First-principles data

r2SCAN meta-GGA gives Ta on Si's site in β-Si3N4 in P63/m (charge +1) (remark: such values missed their lab check) a ΔE_B(N 1s) relative to the perfect crystal (initial state, mean of 2 atoms 1.9 Å from the defect centre, 3rd highest value among 3 kinds of site there) of 0.71 eV, an initial-state ΔE_B(N 1s) w.r.t. perfect crystal (one atom at r = 1.9 Å from defect center, 2nd highest value of 3 site types at this r) of 0.80 eV, an initial-state N 1s core-level binding-energy shift relative to the perfect crystal (single atom 1.9 Å from the defect center, highest value among 3 inequivalent sites at that distance) of 1.08 eV, a N 1s XPS binding energy shift from the pristine host (initial-state approximation, one atom 2.9 Å away from the defect center) of 1.02 eV, a N 1s XPS binding energy shift from the pristine host (initial-state approximation, one atom 3.2 Å away from the defect center) of 0.77 eV and a N 1s XPS binding energy shift from the pristine host (initial-state approximation, one atom 3.4 Å away from the defect center) of 0.61 eV.
r2SCAN meta-GGA predicts that the (v_Al–Si_Al) defect complex in w-AlN (charge state -2) (remark: such values missed their lab check) has a N 1s XPS binding energy shift from the pristine host (initial-state approximation, one atom 1.1 Å away from the defect center) of -1.61 eV, an initial-state N 1s core-level binding-energy shift relative to the perfect crystal, averaged over 2 atoms 2.4 Å from the defect center of -0.08 eV, a N 1s XPS binding energy shift from the pristine host (initial-state approximation, one atom 2.6 Å away from the defect center) of -2.56 eV, a N 1s XPS binding energy shift from the pristine host (initial-state approximation, one atom 2.8 Å away from the defect center) of -2.17 eV, a N 1s XPS binding energy shift from the pristine host (initial-state approximation, one atom 3.2 Å away from the defect center) of -0.14 eV and a N 1s XPS binding energy shift from the pristine host (initial-state approximation, one atom 3.5 Å away from the defect center) of -2.56 eV.
r2SCAN meta-GGA gives Ru_i in wurtzite GaN in P63mc, hexagonal (charge state +2) (remark: such values missed their lab check) a mean N 1s BE shift vs. defect-free bulk in the initial-state approximation (3 atoms 2.2 Å from the defect centre, lower-valued of 2 groups at this distance) of 1.28 eV, an initial-state N 1s core-level binding energy shift relative to the pristine crystal, averaged over 2 atoms at 2.2 Å from the defect center (higher value of 2 inequivalent site types at that distance) of 1.40 eV and a N 1s XPS binding energy shift from the pristine host (initial-state approximation, one atom 2.3 Å away from the defect center) of 1.41 eV.